Calculated properties

PbSnSSe (space group P2/m)
functional: SOGGA
cell volume per atom: 25.6 A^3/atom

In3Ge (space group I4/mmm), on the lattice of In3Sn
functional: optB88-vdW
remark: doubtful
electronic density of states near the Fermi level (within about 0.2 eV): 0.526 states/eV per atom